Calculated properties

amorphous indium gallium zinc oxide with an atomic ratio of In:Ga:Zn = 1:1:4, O atom (neighbours Zn at 1.94 Å (which has 4 O), Zn at 1.98 Å (4 O), Zn at 2.01 Å (4 O), Zn at 2.17 Å (5 O); 2.06 Å from the defect) at an O vacancy (charge +2; the missing O was bonded to 4 Zn; nearest metals Zn at 1.9 Å, Zn at 2.0 Å, Zn at 2.2 Å, Zn at 2.5 Å and Zn at 3.4 Å) by DFT (r2SCAN) (remark: not checked against measurements; a learned potential made the glass; includes a lasting rearrangement of the glass; without the cell's charged background, about 0.2 eV higher per unit of positive charge; with the core hole its sign may differ) → initial-state O 1s binding-energy shift (relative to its element's mean in the defect-free film) 0.26 eV, initial-state O 1s binding-energy shift (relative to the same atom without the defect) 0.77 eV
amorphous indium gallium zinc oxide with an atomic ratio of In:Ga:Zn = 1:1:2, O atom (bonded to 1 In and 2 Zn; 3.09 Å from the defect) at an O vacancy holding one H (charge -1; as H on metal; the missing O was bonded to 1 In, 1 Ga and 2 Zn; nearest metals In at 2.0 Å, Zn at 2.0 Å, Zn at 2.1 Å, Ga at 2.2 Å and Zn at 3.4 Å) by DFT (r2SCAN) (remark: not checked against measurements; a learned potential made the glass; metals trap two of the electrons, and in HSE06 such forms are almost never as stable as charge +1; without the cell's charged background, about 0.2 eV higher per unit of positive charge; with the core hole its sign may differ) → initial-state O 1s binding-energy shift (relative to its element's mean in the defect-free film) -0.80 eV, initial-state O 1s binding-energy shift (relative to the same atom without the defect) -0.05 eV
amorphous indium gallium zinc oxide with an atomic ratio of In:Ga:Zn = 2:1:2, O atom (bonded to 1 In and 3 Zn; 2.79 Å from the defect) at an O vacancy with one H 2.2 Å away (charge -1; as H on metal; the missing O was bonded to 1 In and 3 Zn; the metals nearest to the vacant site are Zn at 1.5 Å, In at 1.9 Å, Zn at 2.4 Å, Zn at 2.5 Å and Zn at 3.7 Å) by DFT (r2SCAN) (remark: not checked against measurements; a learned potential made the glass; metals trap two of the electrons, and in HSE06 such forms are almost never as stable as charge +1; without the cell's charged background, about 0.2 eV higher per unit of positive charge; with the core hole its sign may differ) → initial-state O 1s binding-energy shift (relative to its element's mean in the defect-free film) 0.01 eV, initial-state O 1s binding-energy shift (relative to the same atom without the defect) 0.16 eV
indium zinc oxide (amorphous, 1 In per 2 Zn), O atom (bonded to 3 In and 1 Zn; 3.17 Å from the defect) at an O vacancy (charge 0; the missing O was bonded to 2 In and 2 Zn; nearest metals In at 1.5 Å, Zn at 1.9 Å, Zn at 2.4 Å, In at 2.5 Å and Zn at 2.9 Å) by DFT (r2SCAN) (remark: not checked against measurements; a learned potential made the glass; includes a lasting rearrangement of the glass; with the core hole its sign may differ) → initial-state O 1s binding-energy shift (relative to its element's mean in the defect-free film) -0.39 eV, initial-state O 1s binding-energy shift (relative to the same atom without the defect) 0.15 eV
gallium zinc oxide (amorphous, 5 Ga per 1 Zn), O atom (bonded to 3 Ga; 3.75 Å from the defect) at an O vacancy (charge +2; the missing O was bonded to 4 Ga; nearest metals Ga at 2.0 Å, Ga at 2.1 Å, Ga at 2.3 Å, Ga at 2.4 Å and Ga at 3.6 Å) by DFT (r2SCAN) (remark: not checked against measurements; a learned potential made the glass; without the cell's charged background, about 0.2 eV higher per unit of positive charge; with the core hole its sign may differ) → initial-state O 1s binding-energy shift (relative to its element's mean in the defect-free film) -0.69 eV, initial-state O 1s binding-energy shift (relative to the same atom without the defect) -0.43 eV
amorphous indium gallium zinc oxide with an atomic ratio of In:Ga:Zn = 5:1:6, O atom (bonded to 2 In and 2 Zn; 2.93 Å from the defect) at an O vacancy (charge 0; the missing O was bonded to 4 Zn; nearest metals Zn at 1.5 Å, Zn at 1.6 Å, Zn at 1.7 Å, Zn at 2.9 Å and Zn at 3.2 Å) by DFT (r2SCAN) (remark: not checked against measurements; a learned potential made the glass; with the core hole its sign may differ) → initial-state O 1s binding-energy shift (relative to its element's mean in the defect-free film) 0.12 eV, initial-state O 1s binding-energy shift (relative to the same atom without the defect) 0.20 eV
indium zinc oxide (amorphous, 5 In per 1 Zn), O atom (bonded to 3 In and 1 Zn; to 3 In without the defect; 2.70 Å from the defect) at an O vacancy (charge +2; the missing O was bonded to 2 In and 2 Zn; nearest metals Zn at 2.3 Å, In at 2.4 Å, In at 2.4 Å, Zn at 2.7 Å and In at 3.8 Å) by DFT (r2SCAN) (remark: not checked against measurements; a learned potential made the glass; without the cell's charged background, about 0.2 eV higher per unit of positive charge; with the core hole its sign may differ) → initial-state O 1s binding-energy shift (relative to its element's mean in the defect-free film) 0.39 eV, initial-state O 1s binding-energy shift (relative to the same atom without the defect) 0.87 eV
amorphous indium gallium zinc oxide with an atomic ratio of In:Ga:Zn = 2:3:1, O atom (bonded to 3 Ga; 2.81 Å from the defect) at an O vacancy holding two H (charge +2; as one H on metal and a hydroxyl; the missing O was bonded to 1 In and 2 Ga; nearest metals Ga at 1.9 Å, In at 1.9 Å, Ga at 3.1 Å, Ga at 3.2 Å and Ga at 3.6 Å) by DFT (r2SCAN) (remark: not checked against measurements; a learned potential made the glass; includes a lasting rearrangement of the glass; without the cell's charged background, about 0.2 eV higher per unit of positive charge; with the core hole its sign may differ) → initial-state O 1s binding-energy shift (relative to its element's mean in the defect-free film) 1.14 eV, initial-state O 1s binding-energy shift (relative to the same atom without the defect) 0.60 eV
gallium zinc oxide (amorphous, 1 Ga per 1 Zn), O atom (bonded to 2 Ga and 2 Zn; 2.84 Å from the defect) at an O vacancy (charge 0; the missing O was bonded to 1 Ga and 2 Zn; nearest metals Ga at 1.5 Å, Zn at 1.6 Å, Zn at 1.8 Å, Zn at 2.9 Å and Zn at 3.8 Å) by DFT (r2SCAN) (remark: not checked against measurements; a learned potential made the glass; with the core hole its sign may differ) → initial-state O 1s binding-energy shift (relative to its element's mean in the defect-free film) 0.41 eV, initial-state O 1s binding-energy shift (relative to the same atom without the defect) -0.12 eV
amorphous indium gallium zinc oxide with an atomic ratio of In:Ga:Zn = 3:2:1, O atom (bonded to 2 In and 2 Ga; 3.41 Å from the defect) at an O vacancy holding one H (charge -1; as H on metal; the missing O was bonded to 1 In, 1 Ga and 1 Zn; nearest metals In at 1.9 Å, Ga at 2.0 Å, Zn at 2.4 Å, In at 2.5 Å and Ga at 3.0 Å) by DFT (r2SCAN) (remark: not checked against measurements; a learned potential made the glass; it may ionize in a larger cell; metals trap two of the electrons, and in HSE06 such forms are almost never as stable as charge +1; includes a lasting rearrangement of the glass; without the cell's charged background, about 0.2 eV higher per unit of positive charge; with the core hole its sign may differ) → initial-state O 1s binding-energy shift (relative to its element's mean in the defect-free film) 0.58 eV, initial-state O 1s binding-energy shift (relative to the same atom without the defect) 0.26 eV
amorphous In-Ga-Zn oxide (In:Ga:Zn = 1:4:1), O atom (neighbours Ga at 1.95 Å (which has 5 O), Ga at 2.10 Å (5 O), In at 2.14 Å (5 O), In at 2.17 Å (6 O); 2.45 Å from the defect) at an O vacancy (charge 0; the missing O was bonded to 1 In, 2 Ga and 1 Zn; nearest metals Ga at 1.5 Å, Zn at 1.7 Å, Ga at 2.3 Å, In at 2.3 Å and Ga at 3.5 Å) by DFT (r2SCAN) (remark: not checked against measurements; a learned potential made the glass; with the core hole its sign may differ) → initial-state O 1s binding-energy shift (relative to its element's mean in the defect-free film) 0.54 eV, initial-state O 1s binding-energy shift (relative to the same atom without the defect) 0.39 eV
amorphous indium gallium zinc oxide with an atomic ratio of In:Ga:Zn = 2:1:3, O atom (bonded to 1 In, 2 Ga and 1 Zn; 2.47 Å from the defect) at interstitial H (charge +1; as a hydroxyl; nearest metals Zn at 2.4 Å, Ga at 2.4 Å, In at 2.4 Å, Zn at 2.6 Å and In at 2.7 Å) by DFT (r2SCAN) (remark: not checked against measurements; a learned potential made the glass; includes a lasting rearrangement of the glass; without the cell's charged background, about 0.2 eV higher per unit of positive charge; with the core hole its sign may differ) → initial-state O 1s binding-energy shift (relative to its element's mean in the defect-free film) 0.44 eV, initial-state O 1s binding-energy shift (relative to the same atom without the defect) -0.23 eV
Ga2O3 with an amorphous structure, O atom (bonded to 3 Ga; 3.90 Å from the defect) at interstitial H (charge -1; as a hydroxyl; nearest metals Ga at 2.3 Å, Ga at 2.5 Å, Ga at 2.7 Å, Ga at 2.8 Å and Ga at 3.0 Å) by DFT (r2SCAN) (remark: not checked against measurements; a learned potential made the glass; metals trap two of the electrons; includes a lasting rearrangement of the glass; without the cell's charged background, about 0.2 eV higher per unit of positive charge; with the core hole its sign may differ) → initial-state O 1s binding-energy shift (relative to its element's mean in the defect-free film) 0.78 eV, initial-state O 1s binding-energy shift (relative to the same atom without the defect) 0.20 eV
gallium zinc oxide (amorphous, 2 Ga per 1 Zn), O atom (bonded to 2 Ga; 3.03 Å from the defect) at an O vacancy holding two H (charge 0; as two H on metals; the missing O was bonded to 2 Ga and 1 Zn; nearest metals Ga at 2.0 Å, Zn at 2.0 Å, Ga at 2.3 Å, Ga at 3.2 Å and Ga at 3.2 Å) by DFT (r2SCAN) (remark: not checked against measurements; a learned potential made the glass; with the core hole its sign may differ) → initial-state O 1s binding-energy shift (relative to its element's mean in the defect-free film) -0.49 eV, initial-state O 1s binding-energy shift (relative to the same atom without the defect) -0.18 eV
indium gallium oxide (amorphous, 1 In per 5 Ga), O atom (bonded to 1 In and 2 Ga; 3.75 Å from the defect) at an O vacancy (charge +2; the missing O was bonded to 3 Ga; nearest metals Ga at 2.2 Å, Ga at 2.3 Å, Ga at 2.3 Å, Ga at 3.4 Å and In at 3.4 Å) by DFT (r2SCAN) (remark: not checked against measurements; a learned potential made the glass; without the cell's charged background, about 0.2 eV higher per unit of positive charge; with the core hole its sign may differ) → initial-state O 1s binding-energy shift (relative to its element's mean in the defect-free film) 0.58 eV, initial-state O 1s binding-energy shift (relative to the same atom without the defect) 0.73 eV
indium gallium oxide (amorphous, 1 In per 1 Ga), O atom (bonded to 2 In and 2 Ga; 3.17 Å from the defect) at an O vacancy with one H 3.2 Å away (charge -1; as H on metal; the missing O was bonded to 3 In and 1 Ga; the metals nearest to the vacant site are Ga at 1.7 Å, In at 1.8 Å, In at 2.5 Å, Ga at 3.6 Å and Ga at 3.7 Å) by DFT (r2SCAN) (remark: not checked against measurements; a learned potential made the glass; metals trap two of the electrons, and in HSE06 such forms are almost never as stable as charge +1; without the cell's charged background, about 0.2 eV higher per unit of positive charge; with the core hole its sign may differ) → initial-state O 1s binding-energy shift (relative to its element's mean in the defect-free film) 0.14 eV, initial-state O 1s binding-energy shift (relative to the same atom without the defect) 0.32 eV
indium zinc oxide (amorphous, 2 In per 1 Zn), O atom (bonded to 2 In and 2 Zn; 3.34 Å from the defect) at interstitial H (charge -1; as H on metal; nearest metals Zn at 1.7 Å, In at 1.9 Å, Zn at 2.8 Å, Zn at 3.0 Å and Zn at 3.4 Å) by DFT (r2SCAN) (remark: not checked against measurements; a learned potential made the glass; usually not the lowest form at this charge; includes a lasting rearrangement of the glass; without the cell's charged background, about 0.2 eV higher per unit of positive charge; with the core hole its sign may differ) → initial-state O 1s binding-energy shift (relative to its element's mean in the defect-free film) 0.12 eV, initial-state O 1s binding-energy shift (relative to the same atom without the defect) 0.35 eV
In2O3 with an amorphous structure, O atom (bonded to 3 In; to 4 In without the defect; 3.04 Å from the defect) at interstitial H (charge -1; as a hydroxyl; nearest metals In at 2.6 Å, In at 2.7 Å, In at 2.7 Å, In at 2.7 Å and In at 2.9 Å) by DFT (r2SCAN) (remark: not checked against measurements; a learned potential made the glass; it may ionize in a larger cell; metals trap two of the electrons, and in HSE06 such forms are almost never as stable as charge +1; without the cell's charged background, about 0.2 eV higher per unit of positive charge; with the core hole its sign may differ) → initial-state O 1s binding-energy shift (relative to its element's mean in the defect-free film) -0.68 eV, initial-state O 1s binding-energy shift (relative to the same atom without the defect) -0.27 eV
amorphous indium gallium zinc oxide with an atomic ratio of In:Ga:Zn = 4:2:3, O atom (bonded to 4 In; 2.38 Å from the defect) at an O vacancy holding one H (charge -1; as H on metal; the missing O was bonded to 3 In and 1 Zn; nearest metals In at 2.0 Å, In at 2.0 Å, Zn at 2.3 Å, In at 2.7 Å and Zn at 3.2 Å) by DFT (r2SCAN) (remark: not checked against measurements; a learned potential made the glass; it may ionize in a larger cell; metals trap two of the electrons, and in HSE06 such forms are almost never as stable as charge +1; without the cell's charged background, about 0.2 eV higher per unit of positive charge; with the core hole its sign may differ) → initial-state O 1s binding-energy shift (relative to its element's mean in the defect-free film) -0.20 eV, initial-state O 1s binding-energy shift (relative to the same atom without the defect) -0.03 eV
amorphous In-Ga oxide (In:Ga = 2:1), O atom (bonded to 1 In and 2 Ga; to 2 In and 2 Ga without the defect; 3.51 Å from the defect) at interstitial H (charge -1; as a hydroxyl; nearest metals Ga at 2.5 Å, In at 2.5 Å, In at 2.9 Å, In at 2.9 Å and Ga at 2.9 Å) by DFT (r2SCAN) (remark: not checked against measurements; a learned potential made the glass; metals trap two of the electrons, and in HSE06 such forms are almost never as stable as charge +1; includes a lasting rearrangement of the glass; without the cell's charged background, about 0.2 eV higher per unit of positive charge; with the core hole its sign may differ) → initial-state O 1s binding-energy shift (relative to its element's mean in the defect-free film) 0.15 eV, initial-state O 1s binding-energy shift (relative to the same atom without the defect) -0.69 eV
indium gallium oxide (amorphous, 3 In per 1 Ga), O atom (bonded to 2 In and 1 Ga; 2.84 Å from the defect) at an O vacancy (charge +2; the missing O was bonded to 2 In and 1 Ga; nearest metals In at 2.3 Å, Ga at 2.3 Å, In at 2.4 Å, Ga at 3.2 Å and In at 3.4 Å) by DFT (r2SCAN) (remark: not checked against measurements; a learned potential made the glass; includes a lasting rearrangement of the glass; without the cell's charged background, about 0.2 eV higher per unit of positive charge; with the core hole its sign may differ) → initial-state O 1s binding-energy shift (relative to its element's mean in the defect-free film) -0.20 eV, initial-state O 1s binding-energy shift (relative to the same atom without the defect) 0.20 eV
indium zinc oxide (amorphous, 1 In per 3 Zn), O atom (bonded to 1 In and 3 Zn; 3.31 Å from the defect) at an O vacancy (charge +2; the missing O was bonded to 4 Zn; nearest metals Zn at 2.2 Å, Zn at 2.4 Å, Zn at 2.5 Å, Zn at 2.8 Å and Zn at 3.5 Å) by DFT (r2SCAN) (remark: not checked against measurements; a learned potential made the glass; without the cell's charged background, about 0.2 eV higher per unit of positive charge; with the core hole its sign may differ) → initial-state O 1s binding-energy shift (relative to its element's mean in the defect-free film) 0.23 eV, initial-state O 1s binding-energy shift (relative to the same atom without the defect) 0.25 eV
amorphous In-Ga oxide (In:Ga = 1:2), O atom (bonded to 3 Ga; 2.74 Å from the defect) at an O vacancy holding one H (charge +1; as H on metal; the missing O was bonded to 1 In and 3 Ga; nearest metals Ga at 1.9 Å, Ga at 1.9 Å, Ga at 2.4 Å, In at 2.7 Å and Ga at 3.2 Å) by DFT (r2SCAN) (remark: not checked against measurements; a learned potential made the glass; without the cell's charged background, about 0.2 eV higher per unit of positive charge; with the core hole its sign may differ) → initial-state O 1s binding-energy shift (relative to its element's mean in the defect-free film) -0.12 eV, initial-state O 1s binding-energy shift (relative to the same atom without the defect) 0.07 eV
amorphous indium gallium zinc oxide with an atomic ratio of In:Ga:Zn = 1:3:2, O atom (bonded to 1 In and 2 Ga; 2.43 Å from the defect) at interstitial H (charge -1; as a hydroxyl; nearest metals Ga at 2.4 Å, Ga at 2.7 Å, Ga at 2.7 Å, In at 2.7 Å and In at 2.8 Å) by DFT (r2SCAN) (remark: not checked against measurements; a learned potential made the glass; metals trap two of the electrons, and in HSE06 such forms are almost never as stable as charge +1; without the cell's charged background, about 0.2 eV higher per unit of positive charge; with the core hole its sign may differ) → initial-state O 1s binding-energy shift (relative to its element's mean in the defect-free film) -0.31 eV, initial-state O 1s binding-energy shift (relative to the same atom without the defect) -0.57 eV
InGaZnO4 with an amorphous structure, O atom (bonded to 1 In and 2 Ga; 3.49 Å from the defect) at interstitial H (charge +1; as a hydroxyl; nearest metals Ga at 2.5 Å, Ga at 2.5 Å, In at 2.8 Å, In at 2.8 Å and Ga at 3.2 Å) by DFT (r2SCAN) (remark: not checked against measurements; a learned potential made the glass; includes a lasting rearrangement of the glass; without the cell's charged background, about 0.2 eV higher per unit of positive charge; with the core hole its sign may differ) → initial-state O 1s binding-energy shift (relative to its element's mean in the defect-free film) 0.27 eV, initial-state O 1s binding-energy shift (relative to the same atom without the defect) -0.15 eV
amorphous indium gallium zinc oxide with an atomic ratio of In:Ga:Zn = 3:1:1, O atom (bonded to 1 In and 2 Ga; 3.95 Å from the defect) at an O vacancy holding two H (charge +2; as one H on metal and a hydroxyl; the missing O was bonded to 1 In and 2 Ga; nearest metals Ga at 1.9 Å, Ga at 2.2 Å, In at 2.8 Å, In at 3.4 Å and In at 3.5 Å) by DFT (r2SCAN) (remark: not checked against measurements; a learned potential made the glass; without the cell's charged background, about 0.2 eV higher per unit of positive charge; with the core hole its sign may differ) → initial-state O 1s binding-energy shift (relative to its element's mean in the defect-free film) -0.38 eV, initial-state O 1s binding-energy shift (relative to the same atom without the defect) 0.17 eV
amorphous indium gallium zinc oxide with an atomic ratio of In:Ga:Zn = 3:1:2, O atom (bonded to 1 In and 2 Ga; 2.84 Å from the defect) at an O vacancy holding two H (charge +2; as one H on metal and a hydroxyl; the missing O was bonded to 4 In; nearest metals In at 2.1 Å, In at 2.3 Å, In at 2.3 Å, In at 2.6 Å and Ga at 3.5 Å) by DFT (r2SCAN) (remark: not checked against measurements; a learned potential made the glass; without the cell's charged background, about 0.2 eV higher per unit of positive charge; with the core hole its sign may differ) → initial-state O 1s binding-energy shift (relative to its element's mean in the defect-free film) -0.03 eV, initial-state O 1s binding-energy shift (relative to the same atom without the defect) -0.15 eV
gallium zinc oxide (amorphous, 1 Ga per 5 Zn), O atom (bonded to 1 Ga and 3 Zn; 3.32 Å from the defect) at interstitial H (charge +1; as a hydroxyl; nearest metals Ga at 2.4 Å, Zn at 2.4 Å, Zn at 2.5 Å, Ga at 2.6 Å and Zn at 2.7 Å) by DFT (r2SCAN) (remark: not checked against measurements; a learned potential made the glass; without the cell's charged background, about 0.2 eV higher per unit of positive charge; with the core hole its sign may differ) → initial-state O 1s binding-energy shift (relative to its element's mean in the defect-free film) 0.28 eV, initial-state O 1s binding-energy shift (relative to the same atom without the defect) -0.06 eV
amorphous indium gallium zinc oxide with an atomic ratio of In:Ga:Zn = 10:1:1, O atom (bonded to 4 In; 2.94 Å from the defect) at interstitial H (charge -1; as a hydroxyl; nearest metals Ga at 2.7 Å, Zn at 2.7 Å, In at 2.8 Å, In at 3.0 Å and In at 3.2 Å) by DFT (r2SCAN) (remark: not checked against measurements; a learned potential made the glass; it may ionize in a larger cell; metals trap two of the electrons, and in HSE06 such forms are almost never as stable as charge +1; includes a lasting rearrangement of the glass; without the cell's charged background, about 0.2 eV higher per unit of positive charge; with the core hole its sign may differ) → initial-state O 1s binding-energy shift (relative to its element's mean in the defect-free film) -0.16 eV, initial-state O 1s binding-energy shift (relative to the same atom without the defect) 0.04 eV
gallium zinc oxide (amorphous, 1 Ga per 2 Zn), O atom (bonded to 4 Zn; 3.41 Å from the defect) at an O vacancy (charge +2; the missing O was bonded to 1 Ga and 2 Zn; nearest metals Zn at 1.7 Å, Ga at 2.6 Å, Zn at 3.1 Å, Zn at 3.2 Å and Ga at 3.3 Å) by DFT (r2SCAN) (remark: not checked against measurements; a learned potential made the glass; without the cell's charged background, about 0.2 eV higher per unit of positive charge; with the core hole its sign may differ) → initial-state O 1s binding-energy shift (relative to its element's mean in the defect-free film) -0.63 eV, initial-state O 1s binding-energy shift (relative to the same atom without the defect) -0.20 eV
amorphous indium gallium zinc oxide with an atomic ratio of In:Ga:Zn = 1:2:1, O atom (neighbours Zn at 1.99 Å (which has 4 O), Zn at 2.02 Å (5 O), In at 2.09 Å (5 O), In at 2.11 Å (6 O); 2.61 Å from the defect) at an O vacancy holding one H (charge +1; as H on metal; the missing O was bonded to 1 In and 2 Ga; nearest metals Ga at 1.6 Å, Ga at 2.8 Å, In at 2.8 Å, In at 2.9 Å and Zn at 3.2 Å) by DFT (r2SCAN) (remark: not checked against measurements; a learned potential made the glass; without the cell's charged background, about 0.2 eV higher per unit of positive charge; with the core hole its sign may differ) → initial-state O 1s binding-energy shift (relative to its element's mean in the defect-free film) -0.23 eV, initial-state O 1s binding-energy shift (relative to the same atom without the defect) 0.22 eV
amorphous indium gallium zinc oxide with an atomic ratio of In:Ga:Zn = 2:1:1, O atom (bonded to 2 In, 1 Ga and 1 Zn; 2.78 Å from the defect) at an O vacancy holding one H (charge -1; as H on metal; the missing O was bonded to 1 Ga and 2 Zn; nearest metals Zn at 1.6 Å, Ga at 1.6 Å, Zn at 2.6 Å, Zn at 2.7 Å and Zn at 3.4 Å) by DFT (r2SCAN) (remark: not checked against measurements; a learned potential made the glass; it may ionize in a larger cell; metals trap two of the electrons, and in HSE06 such forms are almost never as stable as charge +1; without the cell's charged background, about 0.2 eV higher per unit of positive charge; with the core hole its sign may differ) → initial-state O 1s binding-energy shift (relative to its element's mean in the defect-free film) -0.42 eV, initial-state O 1s binding-energy shift (relative to the same atom without the defect) -0.22 eV